Simulation summary

When the reaction Ru(tmm)(CO)3 → Ru(tmm)(CO)2* + CO* (Ru(tmm)(CO)3 = tricarbonyl(trimethylenemethane)ruthenium) at a full inhibitor layer of butanethiol (bound by BuSH → C4H9* + S* + ½ H2; 2.7 per nm²), less one molecule per cell, on W (110), bare (surface cell area 1.48 nm², p = 10 Pa) is calculated with transition-state theory on rev-vdW-DF2//r²SCAN+rVV10 (remark: not checked against measurements; an unconfirmed saddle; the inhibitors move aside, over an unknown barrier; the product can fall back, so it assumes a further step that takes 1 s; with estimated vibrations), the common logarithm of the net per-site reaction rate in s⁻¹ at 150 °C, competition from other reactions ignored is -2.9, the common logarithm of the net per-site reaction rate in s⁻¹ at 250 °C, competition from other reactions ignored is -2.5 and the common logarithm of the net per-site reaction rate in s⁻¹ at 350 °C, competition from other reactions ignored is -2.2.
We ran transition-state theory on optB88-vdW//r²SCAN+rVV10 on the reaction MoO2(acac)2 → C10H13MoO6* + H* (by C-H scission; MoO2(acac)2 = bis(acetylacetonato)dioxomolybdenum) at a full inhibitor layer of (dimethylamino)trimethylsilane (bound by SiMe3(NMe2) → SiC5H14N* + ½ H2; 2.0 per nm²), less one molecule per cell, on bare Mo(110) (1.54 nm² cell, gas at 10 Pa) (remark: not checked against measurements; its electronic state is in doubt; with estimated vibrations) and found that its common logarithm of the net per-site reaction rate in s⁻¹ at 150 °C, competition from other reactions ignored is 4.2, its common logarithm of the net per-site reaction rate in s⁻¹ at 250 °C, competition from other reactions ignored is 4.1 and its common logarithm of the net per-site reaction rate in s⁻¹ at 350 °C, competition from other reactions ignored is 4.1.
When the reaction O-H* + Si(nPr)(OMe)3 → O-Si(nPr)(OMe)2* + MeOH (Si(nPr)(OMe)3 = trimethoxy(propyl)silane) on TiN(111) covered by a complete O layer continuing the N sublattice, with H on one third of the O atoms (surface cell area 0.93 nm², p = 10 Pa) is calculated with transition-state theory on optB88-vdW//r²SCAN+rVV10 (remark: r2SCAN+rVV10 missed its lab check on sticking probabilities; includes a surface proton's move), the common logarithm of the net per-site reaction rate in s⁻¹ at 150 °C, competition from other reactions ignored is -1.8, the common logarithm of the net per-site reaction rate in s⁻¹ at 250 °C, competition from other reactions ignored is -1.8, the common logarithm of the net per-site reaction rate in s⁻¹ at 350 °C, competition from other reactions ignored is -2.4 and the common logarithm of the net per-site reaction rate in s⁻¹ at 450 °C, competition from other reactions ignored is -2.9.
We ran transition-state theory on r²SCAN+rVV10 on the reaction APTES → Si(OEt)2(C3H8N)* + OEt* (APTES = (3-aminopropyl)triethoxysilane) on Ru (0001), bare (surface cell area 1.01 nm², p = 10 Pa) (remark: this method missed its lab check on sticking probabilities; crowded by its periodic images; the product can fall back, so it assumes a further step that takes 1 s) and found that its common logarithm of the net per-site reaction rate in s⁻¹ at 150 °C, competition from other reactions ignored is 4.2, its common logarithm of the net per-site reaction rate in s⁻¹ at 250 °C, competition from other reactions ignored is 4.1, its common logarithm of the net per-site reaction rate in s⁻¹ at 350 °C, competition from other reactions ignored is 3.9 and its common logarithm of the net per-site reaction rate in s⁻¹ at 450 °C, competition from other reactions ignored is 3.5.
We ran transition-state theory on ωB97M-V//r²SCAN+rVV10 on the reaction Ru(C6H6)(chd·H)* + H2 → RuH(C6H6)* + chd·H2 on amorphous Si3N4 with 4.3 NH2 and 4.3 NH per nm², carrying the product of N-H* + Ru(C6H6)(chd) → N-Ru(C6H6)(chd·H)* (surface cell area 1.16 nm², p = 10 Pa) (remark: not checked against measurements; a lower path may exist; a spin crossing wasn't calculated; its edge-sharing tetrahedra may be unusually reactive; one patch of a glass that a learned potential made; other bonds change too; the precursor's own reaction is doubtful; the product can fall back, so it assumes a further step that takes 1 s; the slab has a lower form; with estimated vibrations) and found that its common logarithm of the net per-site reaction rate in s⁻¹ at 150 °C, competition from other reactions ignored is -4.8, its common logarithm of the net per-site reaction rate in s⁻¹ at 250 °C, competition from other reactions ignored is -5.9, its common logarithm of the net per-site reaction rate in s⁻¹ at 350 °C, competition from other reactions ignored is -5.1 and its common logarithm of the net per-site reaction rate in s⁻¹ at 450 °C, competition from other reactions ignored is -3.4.
We ran transition-state theory on r²SCAN+rVV10 on the reaction C4H9S* + H2O → BuSH + OH* at a full inhibitor layer of butanethiol (bound by BuSH + OH* → C4H9S* + H2O; 3.3 per nm²) on a-HfO2 (6.7 OH/nm²) (surface cell area 1.19 nm², p = 10 Pa) (remark: this method missed its lab check on layers' densities and losses; an upper limit; from a constrained structure, not a true saddle; one patch of a glass that a learned potential made; with estimated vibrations) and found that its common logarithm of the net per-site reaction rate in s⁻¹ at 150 °C, competition from other reactions ignored is -0.4, its common logarithm of the net per-site reaction rate in s⁻¹ at 250 °C, competition from other reactions ignored is 0.3, its common logarithm of the net per-site reaction rate in s⁻¹ at 350 °C, competition from other reactions ignored is 0.8 and its common logarithm of the net per-site reaction rate in s⁻¹ at 450 °C, competition from other reactions ignored is 1.2.
When the reaction O-H* + TiBr4 → O-TiBr3* + HBr on methylated amorphous SiO2 as a model for SiOCH, with 2.8 Si–CH3 nm⁻² and 1.4 OH nm⁻² (surface cell area 1.45 nm², p = 10 Pa) is calculated with transition-state theory on ωB97M-V//r²SCAN+rVV10 (remark: r2SCAN+rVV10 missed its lab check on sticking probabilities; one patch of a glass that a learned potential made; the slab may have a lower form), the common logarithm of the net per-site reaction rate in s⁻¹ at 150 °C, competition from other reactions ignored is -0.6, the common logarithm of the net per-site reaction rate in s⁻¹ at 250 °C, competition from other reactions ignored is -0.6, the common logarithm of the net per-site reaction rate in s⁻¹ at 350 °C, competition from other reactions ignored is -0.6 and the common logarithm of the net per-site reaction rate in s⁻¹ at 450 °C, competition from other reactions ignored is -0.6.
When the reaction O-H* + MoOCl4 → O-MoOCl3* + HCl at a full inhibitor layer of acetylacetone (enol) (bound by Hacac + OH* → C5H7O2* + H2O; 3.6 per nm²) on a-Al2O3 (7.2 OH/nm²) (surface cell area 1.11 nm², p = 10 Pa) is calculated with transition-state theory on optB88-vdW//r²SCAN+rVV10 (remark: not checked against measurements; a product has no bond to the surface, and might desorb; from a constrained structure, not a true saddle; one patch of a glass that a learned potential made; the adsorbed precursor is ionized, so this holds only at about one per cell; the slab has a lower form; with estimated vibrations), the common logarithm of the net per-site reaction rate in s⁻¹ at 250 °C, competition from other reactions ignored is -10.3, the common logarithm of the net per-site reaction rate in s⁻¹ at 400 °C, competition from other reactions ignored is -8.1 and the common logarithm of the net per-site reaction rate in s⁻¹ at 550 °C, competition from other reactions ignored is -6.7.